Calculated properties

Task: estimate the DFT-PBEsol result for ZrO2 in the tetragonal P42/nmc phase with 9.38% titanium substitution on the cation sublattice (stress-free, Zr29Ti3O64 SQS supercell, one configuration) (remark: the same calculation in r2SCAN+rVV10 missed its lab check).
Answer: energy relative to the polar Pca21 phase 10.6 meV per formula unit

Q: What does B3LYP-D4/C-PCM give for the first intermediate in the aqueous cleavage of the Ge-Ge bond of GeH(OH)2-GeH3 (a cluster model of germanium) by OH⁻ (3 further explicit waters, etchant at 1 mol/L, associative path; at this point: adduct)?
A: The Ge-Ge distance (bond to the leaving group) is 2.440 Å.

Task: estimate the CCSD(T)//PBE0-D3(BJ) result for the gas-phase reaction ZnCl2(PH3) → ZnCl2 + PH3 (remark: not checked against measurements).
Answer: bond dissociation enthalpy at 298 K 38.2 kJ/mol

Task: estimate the ωB97M-V//ωB97X-D3(BJ) result for the gas-phase dissociation WF3(OH) → WF3 + OH (remark: not checked against measurements; a ground state's spin is unsure).
Answer: bond dissociation energy at 0 K 4.63 eV

Q: What does ωB97M(2)//PBE0-D3(BJ) give for the gas-phase reaction Cr(CO)5(py) → Cr(CO)4(py) + CO (py: pyridine) (remark: this method missed its lab check)?
A: The bond dissociation enthalpy at 298 K is 161.1 kJ/mol.

Task: estimate the scalar-relativistic LDA result for an isolated neutral Ar–Pt atom pair (most stable electronic state found, E = 0 for the dissociated atoms) (remark: not checked against measurements; lacks spin-orbit coupling, which matters here).
Answer: interaction energy (1.6 Å apart) 6.796 eV, interaction energy (1.8 Å apart) 1.411 eV, interaction energy (2 Å apart) -0.333 eV, interaction energy (2.2 Å apart) -0.655 eV, interaction energy (2.4 Å apart) -0.508 eV and interaction energy (2.6 Å apart) -0.267 eV

Q: What does DFT-HSE06 give for Si-site Li in sinoite (disilicon dinitride oxide)?
A: The distance from the Li atom to its nearest neighbour, O (charge +3) is 1.78 Å, the displacement of the Li atom from the lattice site (charge +3) is 2.56 Å, the distance from the Li atom to its nearest neighbour, O (charge +1) is 1.80 Å, the displacement of the Li atom from the lattice site (charge +1) is 3.00 Å, the distance from the Li atom to its nearest neighbour, O (charge -1) is 1.71 Å and the displacement of the Li atom from the lattice site (charge -1) is 0.22 Å.

Task: estimate the r2SCAN-D4//ωB97X-D3(BJ) result for the gas-phase dissociative ionization e⁻ + Hf(NMe2)(OH) → Hf(NMe2) + OH⁺ + 2 e⁻ (remark: not checked against measurements).
Answer: thermochemical threshold energy at 0 K 18.40 eV

Task: estimate the PBE0-D3(BJ)//ωB97X-D3(BJ) result for the gas-phase dissociative electron attachment e⁻ + AlH2(tBu) → AlH2⁻ + tBu (remark: not checked against measurements).
Answer: thermochemical threshold energy at 0 K 1.69 eV

Q: What does PBEsol on HSE06 geometries give for the N-F pair (N_{O}–F_{O}) in m-hafnium(IV) oxide (charge -1, spin 1/2, on the O site with 4 Hf at a mean 2.20 Å and the O site with 3 Hf at a mean 2.08 Å, about C1 symmetry, nucleus: Hf with 7 O at 2.04 to 2.24 Å, 3.53 Å from the atom with the most spin)?
A: The net spin on the atom (in its Voronoi cell) is 0.016 electrons.

Task: estimate the a collision-limit estimate on ωB97M-V//PBE0-D3(BJ) result for the gas-phase reaction PBr → P + Br (remark: not checked against measurements).
Answer: log10 of an upper bound on the high-pressure rate constant in s⁻¹ (200 °C) -14.9, log10 of an upper bound on the high-pressure rate constant in s⁻¹ (300 °C) -9.7 and log10 of an upper bound on the high-pressure rate constant in s⁻¹ (400 °C) -6.1

Q: What does r2SCAN molecular dynamics give for the recoil ejection of Cl from the surface of clean Cu(111) surface after addition of 6.1 Cl/nm² (PKA: outermost Cl with 3 Cl–Cu bonds to the surface, E_PKA = 3.812 eV, direction: outward normal, cell: 0.66 nm², temperature: 0 K, one trajectory)?
A: The force pulling the Cl back (at 13.27 fs) is 1.83 eV/Å, the force pulling the Cl back (at 24.9 fs) is 1.78 eV/Å, the force pulling the Cl back (at 41.75 fs) is 1.33 eV/Å, the force pulling the Cl back (at 63.04 fs) is 0.76 eV/Å and the force pulling the Cl back (at 84.55 fs) is 0.54 eV/Å.

Q: What does r2SCAN with spin–orbit coupling give for Heusler YPd2Pb (Fm-3m) (r2SCAN structure) (remark: the lattice has imaginary phonons at 295 K in one or more functionals)?
A: The mean Fermi velocity is 6.31 ×10⁵ m/s.

Task: estimate the r2SCAN-D4//ωB97X-D3(BJ) result for the gas-phase dissociation ZrCl3(NEtMe) → ZrCl3 + NEtMe (remark: not checked against measurements).
Answer: bond dissociation energy at 0 K 3.70 eV

Task: estimate the DFT-r2SCAN result for an In atom (bonded to 5 O; to 6 O without the defect; 3.08 Å from the defect) at interstitial H (charge +1; as a hydroxyl; nearest metals Ga at 2.3 Å, Ga at 2.4 Å, Ga at 2.5 Å, In at 3.1 Å and In at 3.2 Å) in amorphous In-Ga-O with In:Ga = 1:5 (remark: not checked against measurements; a learned potential made the glass; without the cell's charged background, about 0.2 eV higher per unit of positive charge; with the core hole its sign may differ).
Answer: initial-state In 1s binding-energy shift (relative to its element's mean in the defect-free film) 0.24 eV and initial-state In 1s binding-energy shift (relative to the same atom without the defect) 0.18 eV

Q: What does RPBE ΔSCF on r2SCAN+rVV10 geometries give for a C atom (bonded to H, 2 C and Co; one of 5 alike) of intact adsorbed CoCp(CO)2 on Mo(110) with one threefold-site O atom per two top-layer Mo atoms (2×1 periodicity) (θ = 0.89 nm⁻²) (remark: its lab check passed, but had no case like this)?
A: The core-level C 1s binding energy (from the Fermi level, calibrated to one measured line) is 284.35 eV.

Task: estimate the ωB97M-V/SMD//B3LYP-D4 with no outer waters result for the aqueous conversion of [Hf(C2H4NO2)(OH)4]⁻ (distorted octahedral, singlet, ligand bound by 1 amine N and 1 carboxyl O) to [Hf(C2H4NO2)(OH)4(H2O)]⁻ (pentagonal bipyramidal, singlet, ligand bound by 1 amine N and 1 carboxyl O) (balanced by liquid water; ligand, in any protonation state: glycinate) (remark: not checked against measurements).
Answer: standard Gibbs energy change at 25 °C 24.8 kJ/mol

Q: What does rev-vdW-DF2 give for the reaction Al(N(CH3)2)I* → Al(N(CH3)2)* + I* on Al-terminated θ-CuAl2(001) (remark: this method missed its lab check; the surface itself rearranges)?
A: The activation barrier from the adsorbed reactant is 0.57 eV.

Task: estimate the LAK on r2SCAN geometries result for an O atom (bonded to 3 In and 1 Ga; 2.75 Å from the defect) at an O vacancy (charge +2; the missing O was bonded to 2 In and 2 Ga; nearest metals Ga at 2.2 Å, In at 2.6 Å, In at 2.7 Å, Ga at 2.7 Å and Ga at 3.4 Å) in amorphous In-Ga-O with In:Ga = 2:1 (remark: such values missed their lab check; a learned potential made the glass).
Answer: quadrupole coupling C_Q of ¹⁷O 2.26 MHz

Q: What does scalar-relativistic r2SCAN give for an isolated neutral F–Ti atom pair (most stable electronic state found within the spin-unrestricted approach)?
A: The net number of unpaired spins (0.9 Å apart) is 3, the net number of unpaired spins (1 Å apart) is 3, the net number of unpaired spins (1.1 Å apart) is 1, the net number of unpaired spins (1.2 Å apart) is 1, the net number of unpaired spins (1.3 Å apart) is 1 and the net number of unpaired spins (1.4 Å apart) is 3.

Q: What does r2SCAN+rVV10 give for the reaction Si-C + HF → Si-F + H-C of one molecule with one Si-C bond in a-SiOC (9 at.% C, H-free, Si42C10O64 supercell) (at one 1.89 Å bond picked as typical, with the attacked Si bonded to 3 O and 1 C, and the leaving C to 4 Si at angles of 107°, 114° and 117° to the bond, with the molecule beside it, before it reacts) (remark: the glass is a bond-switching model)?
A: The distance from the attacked Si to the leaving C is 1.89 Å, the distance from the attacked Si to the molecule's F is 2.99 Å, the distance from the molecule's F to the transferred H is 0.96 Å and the distance from the leaving C to the transferred H is 3.72 Å.

Task: estimate the LC-ωPBE-D3(BJ)/SMD//B3LYP-D4 result for hydrolytic Si–N scission by liquid H2O in a Si(NHSiH3)(NH2)2-NHSiH3 cluster representing silicon nitride (3 additional explicit water molecules, pure water, associative mechanism) (remark: this method missed its lab check; ωB97M-V's Si-N barriers are far below those from measured etch rates).
Answer: Gibbs energy barrier at 25 °C (largest rise from the reactants or any minimum reached first) 76.9 kJ/mol and log10 of the Eyring rate per bond in s⁻¹ (25 °C, in pure water) -0.7

Q: What does rev-vdW-DF2 on r2SCAN+rVV10 geometries give for one Pd atom on free-standing graphene with a 21.8° tilt boundary of pentagons and heptagons (remark: the same calculation in r2SCAN+rVV10 missed its lab check)?
A: The binding energy (at its deepest site, against the free atom, positive if bound) is 1.55 eV, the energy relative to the free atom (at the transition state for passing through) is 4.84 eV, the energy relative to an adatom on the pristine sheet (at its deepest site) is -0.25 eV and the energy relative to an adatom on the pristine sheet (at the transition state for passing through) is 6.14 eV.

Q: What does DLPNO-CCSD(T)/CBS//B3LYP-D4 plus ωB97M-V/SMD solvation give for the aqueous cleavage of the Ge-H bond of GeH(SiH3)F-H (a cluster model of SiGe) by F⁻ (3 further explicit waters, etchant at 1 mol/L, associative path) (remark: this method missed its lab check; ωB97M-V's barriers for Ge and SiGe are far above those from measured etch rates)?
A: The Gibbs energy barrier at 25 °C (largest rise from the reactants or any minimum reached first) is 164.3 kJ/mol and the log10 of the Eyring rate per bond in s⁻¹ (25 °C, 1 mol/L of etchant) is -16.0.